## OH-terminated α-cristobalite SiO$_{2}$(101) with 4.9 single Si-OH groups per nm², band of the O-H stretch of hydrogen-bonded OH bonded to Hf and Si (one mode per cell) at the reacting site before the step O-HfCl3* + Me2NNH2 → O-HfCl2(NHNMe2)* + HCl (earlier: HfCl4 binds at O-H and loses Cl as HCl), 1.6 nm² per periodic cell
rev-vdW-DF2 results
remark: not checked against measurements
IR intensity per cell from the dynamic dipole normal to the surface: 0.7 km/mol

## the aqueous cleavage of the Si-O bond of Si(OH)3-OSi(OH)2F (a cluster model of SiO2) by HF with H3O⁺, 3 further explicit waters, etchant at 1 mol/L, its parts already together, associative path
ωB97M-V/C-PCM//B3LYP-D4 results
remark: this method missed its lab check; a lower path may exist
activation free energy at 25 °C (largest rise from the reactants or any earlier minimum): 65.0 kJ/mol
log10 of the reaction rate per bond in 1/s from the Eyring equation at 25 °C with the preassociated etchant complex at 1 M: 1.4